DFT results

NaMn3(CO3)4 (R32) by r2SCAN+U → plasma frequency 0.96 eV, Fermi velocity v_F (rms) 1.19 ×10⁵ m/s, figure of merit ρ_0λ 68.7 ×10⁻¹⁶ Ω m², minimum plasma energy ħω_p 0.84 eV, largest principal plasma frequency 1.02 eV, ρ_0λ along the best axis 62.0 ×10⁻¹⁶ Ω m²
RaMgGe (P4/nmm) by r2SCAN → plasma frequency 1.11 eV, Fermi velocity v_F (rms) 4.33 ×10⁵ m/s, figure of merit ρ_0λ 184 ×10⁻¹⁶ Ω m², minimum plasma energy ħω_p 0.72 eV, largest principal plasma frequency 1.27 eV, ρ_0λ along the best axis 153 ×10⁻¹⁶ Ω m²
Yb2Ni12P7 (P-6) by r2SCAN → plasma frequency 2.20 eV, Fermi velocity v_F (rms) 1.69 ×10⁵ m/s, figure of merit ρ_0λ 18.7 ×10⁻¹⁶ Ω m², minimum plasma energy ħω_p 1.70 eV, largest principal plasma frequency 2.95 eV, ρ_0λ along the best axis 11.2 ×10⁻¹⁶ Ω m²
Ti3TaGa2N2 (P3m1) by r2SCAN → plasma frequency 3.53 eV, Fermi velocity v_F (rms) 3.71 ×10⁵ m/s, figure of merit ρ_0λ 16.0 ×10⁻¹⁶ Ω m², minimum plasma energy ħω_p 2.34 eV, largest principal plasma frequency 4.00 eV, ρ_0λ along the best axis 12.9 ×10⁻¹⁶ Ω m²
HfZr3BN3 (Pm-3m) by r2SCAN → plasma frequency 5.43 eV, Fermi velocity v_F (rms) 6.99 ×10⁵ m/s, figure of merit ρ_0λ 12.4 ×10⁻¹⁶ Ω m²
ordered W0.25Mo0.75 (Immm) by r2SCAN → plasma frequency 7.83 eV, Fermi velocity v_F (rms) 8.59 ×10⁵ m/s, figure of merit ρ_0λ 7.32 ×10⁻¹⁶ Ω m², minimum plasma energy ħω_p 7.72 eV, largest principal plasma frequency 7.89 eV, ρ_0λ along the best axis 7.23 ×10⁻¹⁶ Ω m²
TmPt2Si (Pnma) by r2SCAN → plasma frequency 3.03 eV, Fermi velocity v_F (rms) 4.11 ×10⁵ m/s, figure of merit ρ_0λ 23.3 ×10⁻¹⁶ Ω m², minimum plasma energy ħω_p 2.43 eV, largest principal plasma frequency 3.29 eV, ρ_0λ along the best axis 19.5 ×10⁻¹⁶ Ω m²
Ca2Mg3Zn4 (Cmce) by r2SCAN → plasma frequency 4.14 eV, Fermi velocity v_F (rms) 5.69 ×10⁵ m/s, figure of merit ρ_0λ 17.7 ×10⁻¹⁶ Ω m², minimum plasma energy ħω_p 3.81 eV, largest principal plasma frequency 4.47 eV, ρ_0λ along the best axis 15.8 ×10⁻¹⁶ Ω m²
LaScPt2Ga2 (P-3m1) by r2SCAN → plasma frequency 4.15 eV, Fermi velocity v_F (rms) 4.88 ×10⁵ m/s, figure of merit ρ_0λ 15.0 ×10⁻¹⁶ Ω m², minimum plasma energy ħω_p 3.97 eV, largest principal plasma frequency 4.23 eV, ρ_0λ along the best axis 13.5 ×10⁻¹⁶ Ω m²
Y2Au (Cmc2_1) by r2SCAN → plasma frequency 2.53 eV, Fermi velocity v_F (rms) 2.81 ×10⁵ m/s, figure of merit ρ_0λ 24.6 ×10⁻¹⁶ Ω m², minimum plasma energy ħω_p 1.80 eV, largest principal plasma frequency 3.30 eV, ρ_0λ along the best axis 16.4 ×10⁻¹⁶ Ω m²
Nb2Fe5SiB2 (P4/mbm) by r2SCAN → plasma frequency 2.21 eV, Fermi velocity v_F (rms) 2.53 ×10⁵ m/s, figure of merit ρ_0λ 28.5 ×10⁻¹⁶ Ω m², minimum plasma energy ħω_p 1.23 eV, largest principal plasma frequency 3.41 eV, ρ_0λ along the best axis 13.7 ×10⁻¹⁶ Ω m²
Ir2Ga9 (P21/c) by r2SCAN → plasma frequency 3.00 eV, Fermi velocity v_F (rms) 5.10 ×10⁵ m/s, figure of merit ρ_0λ 30.5 ×10⁻¹⁶ Ω m², minimum plasma energy ħω_p 2.28 eV, largest principal plasma frequency 3.62 eV, ρ_0λ along the best axis 23.0 ×10⁻¹⁶ Ω m²
Ti2Nb2C3 (C2/m) by r2SCAN → plasma frequency 3.23 eV, Fermi velocity v_F (rms) 3.88 ×10⁵ m/s, figure of merit ρ_0λ 20.0 ×10⁻¹⁶ Ω m², minimum plasma energy ħω_p 2.59 eV, largest principal plasma frequency 3.90 eV, ρ_0λ along the best axis 14.6 ×10⁻¹⁶ Ω m²
NiRh4ZnAl2 (P4/mmm) by r2SCAN → plasma frequency 4.43 eV, Fermi velocity v_F (rms) 5.31 ×10⁵ m/s, figure of merit ρ_0λ 17.7 ×10⁻¹⁶ Ω m², minimum plasma energy ħω_p 4.36 eV, largest principal plasma frequency 4.47 eV, ρ_0λ along the best axis 17.2 ×10⁻¹⁶ Ω m²
ordered Sr0.5Ca0.5Au (P4/mmm) by r2SCAN → plasma frequency 5.94 eV, Fermi velocity v_F (rms) 7.30 ×10⁵ m/s, figure of merit ρ_0λ 11.0 ×10⁻¹⁶ Ω m², minimum plasma energy ħω_p 5.85 eV, largest principal plasma frequency 6.13 eV, ρ_0λ along the best axis 10.9 ×10⁻¹⁶ Ω m²
Bi2ZnO6 (P42/mnm) by r2SCAN → plasma frequency 0.65 eV, Fermi velocity v_F (rms) 2.39 ×10⁵ m/s, figure of merit ρ_0λ 433 ×10⁻¹⁶ Ω m², minimum plasma energy ħω_p 0.64 eV, largest principal plasma frequency 0.65 eV, ρ_0λ along the best axis 381 ×10⁻¹⁶ Ω m²
ordered BaMg2.5Zn1.5 (Ibam) by r2SCAN → plasma frequency 2.89 eV, Fermi velocity v_F (rms) 3.95 ×10⁵ m/s, figure of merit ρ_0λ 25.8 ×10⁻¹⁶ Ω m², minimum plasma energy ħω_p 2.65 eV, largest principal plasma frequency 3.24 eV, ρ_0λ along the best axis 21.0 ×10⁻¹⁶ Ω m²
HfMnGa5 (P4/mmm) by r2SCAN → plasma frequency 3.33 eV, Fermi velocity v_F (rms) 5.19 ×10⁵ m/s, figure of merit ρ_0λ 25.1 ×10⁻¹⁶ Ω m², minimum plasma energy ħω_p 2.91 eV, largest principal plasma frequency 4.04 eV, ρ_0λ along the best axis 18.0 ×10⁻¹⁶ Ω m²
BaAu4Al4 (P4_2/nmc) by r2SCAN → plasma frequency 4.42 eV, Fermi velocity v_F (rms) 6.25 ×10⁵ m/s, figure of merit ρ_0λ 17.2 ×10⁻¹⁶ Ω m², minimum plasma energy ħω_p 3.38 eV, largest principal plasma frequency 4.85 eV, ρ_0λ along the best axis 14.3 ×10⁻¹⁶ Ω m²
Hf2ZrZnN (Cmcm) by r2SCAN → plasma frequency 3.74 eV, Fermi velocity v_F (rms) 3.61 ×10⁵ m/s, figure of merit ρ_0λ 14.3 ×10⁻¹⁶ Ω m², minimum plasma energy ħω_p 2.51 eV, largest principal plasma frequency 5.31 eV, ρ_0λ along the best axis 8.24 ×10⁻¹⁶ Ω m²
Sc12Co6Bi (Im-3) by r2SCAN → plasma frequency 2.10 eV, Fermi velocity v_F (rms) 2.91 ×10⁵ m/s, figure of merit ρ_0λ 35.7 ×10⁻¹⁶ Ω m²
Co3RuAl4 (P4/mmm) by r2SCAN → plasma frequency 3.93 eV, Fermi velocity v_F (rms) 5.37 ×10⁵ m/s, figure of merit ρ_0λ 18.2 ×10⁻¹⁶ Ω m², minimum plasma energy ħω_p 3.82 eV, largest principal plasma frequency 3.98 eV, ρ_0λ along the best axis 17.4 ×10⁻¹⁶ Ω m²
Mg4RhZn3 (P4/mmm) by r2SCAN → plasma frequency 6.55 eV, Fermi velocity v_F (rms) 9.82 ×10⁵ m/s, figure of merit ρ_0λ 11.5 ×10⁻¹⁶ Ω m², minimum plasma energy ħω_p 6.26 eV, largest principal plasma frequency 6.68 eV, ρ_0λ along the best axis 11.3 ×10⁻¹⁶ Ω m²
BaRhSb (P2_1/c) by r2SCAN+rVV10 → plasma frequency 1.55 eV, Fermi velocity v_F (rms) 3.10 ×10⁵ m/s, figure of merit ρ_0λ 67.7 ×10⁻¹⁶ Ω m², minimum plasma energy ħω_p 1.34 eV, largest principal plasma frequency 1.65 eV, ρ_0λ along the best axis 57.2 ×10⁻¹⁶ Ω m²
Sr2GaSi3 (Pmm2) by r2SCAN → plasma frequency 4.25 eV, Fermi velocity v_F (rms) 6.41 ×10⁵ m/s, figure of merit ρ_0λ 18.6 ×10⁻¹⁶ Ω m², minimum plasma energy ħω_p 2.82 eV, largest principal plasma frequency 5.46 eV, ρ_0λ along the best axis 12.2 ×10⁻¹⁶ Ω m²
MgCu2-type ZrFe2 by r2SCAN → plasma frequency 3.82 eV, Fermi velocity v_F (rms) 3.65 ×10⁵ m/s, figure of merit ρ_0λ 13.2 ×10⁻¹⁶ Ω m², degree of spin polarization of the current 17 %
GdNiSn (Pnma) by r2SCAN → plasma frequency 2.84 eV, Fermi velocity v_F (rms) 3.12 ×10⁵ m/s, figure of merit ρ_0λ 20.3 ×10⁻¹⁶ Ω m², minimum plasma energy ħω_p 2.11 eV, largest principal plasma frequency 3.75 eV, ρ_0λ along the best axis 11.3 ×10⁻¹⁶ Ω m²
TmCoGe (Pnma) by r2SCAN → plasma frequency 1.45 eV, Fermi velocity v_F (rms) 1.89 ×10⁵ m/s, figure of merit ρ_0λ 50.9 ×10⁻¹⁶ Ω m², minimum plasma energy ħω_p 1.44 eV, largest principal plasma frequency 1.47 eV, ρ_0λ along the best axis 48.3 ×10⁻¹⁶ Ω m²
Na3Cr3VSe8 (R-3m) by r2SCAN → plasma frequency 0.67 eV, Fermi velocity v_F (rms) 1.26 ×10⁵ m/s, figure of merit ρ_0λ 166 ×10⁻¹⁶ Ω m², minimum plasma energy ħω_p 0.15 eV, largest principal plasma frequency 0.81 eV, ρ_0λ along the best axis 115 ×10⁻¹⁶ Ω m²
TaNb2As (I-4) by r2SCAN → plasma frequency 1.60 eV, Fermi velocity v_F (rms) 1.77 ×10⁵ m/s, figure of merit ρ_0λ 37.3 ×10⁻¹⁶ Ω m², minimum plasma energy ħω_p 1.49 eV, largest principal plasma frequency 1.80 eV, ρ_0λ along the best axis 33.8 ×10⁻¹⁶ Ω m²
V2NiPd3 (Pmm2) by r2SCAN → plasma frequency 3.17 eV, Fermi velocity v_F (rms) 2.96 ×10⁵ m/s, figure of merit ρ_0λ 16.2 ×10⁻¹⁶ Ω m², minimum plasma energy ħω_p 2.50 eV, largest principal plasma frequency 3.61 eV, ρ_0λ along the best axis 13.9 ×10⁻¹⁶ Ω m²
LaPdAuIn (R3m) by r2SCAN → plasma frequency 5.01 eV, Fermi velocity v_F (rms) 6.08 ×10⁵ m/s, figure of merit ρ_0λ 13.1 ×10⁻¹⁶ Ω m², minimum plasma energy ħω_p 3.72 eV, largest principal plasma frequency 5.55 eV, ρ_0λ along the best axis 11.4 ×10⁻¹⁶ Ω m²